Computed values

La2TiO5 (Pnma), Zr on La's site, site 4c at 0.14 0.25 0.56, in the growth that favours it most / r²SCAN with HSE06 band edges (remark: further charges may be stable) / defect formation energy with EF halfway between the VBM and CBM -0.38 eV
Al₃BC₃ (P6₃cm, #185), point defect V_B, 4b position, (x, y, z) = (1/3, 2/3, 0.26), growth chemical potentials giving the defect its lowest E_form / r²SCAN with HSE06 band edges (remark: further charges may be stable) / defect formation energy with EF halfway between the VBM and CBM 3.47 eV